Formula; Space group; Method; Volume [Å³ per atom]
Sc3WO6; P-1; HSE06 hybrid DFT; 11.5
tetragonal Ag₂F₈Sr; P4/mcc, tetragonal; r2SCAN meta-GGA; 16.4
tetragonal CrNSiTh; P4/nmm, tetragonal; r2SCAN meta-GGA; 18.5
monoclinic S₂SeTi₂; C2/m, monoclinic; r2SCAN+rVV10; 18.2